DFT results

Q: What does r²SCAN give for Rb2CaMnF6 (Fm-3m, #225)?
A: The net magnetic moment μ is 0.50 Bohr magnetons per atom.

Q: What does PBE give for Gd3ScS6 (P2_1/m, #11)?
A: The net magnetic moment μ is 0.00 Bohr magnetons per atom.

Task: estimate the r2SCAN+rVV10 result for Ba2Cd3Al (Cm).
Answer: net magnetic moment μ 0.00 Bohr magnetons per atom

Task: estimate the r²SCAN result for K6TcAs3O (P6_3mc, #186).
Answer: net magnetic moment μ 0.18 Bohr magnetons per atom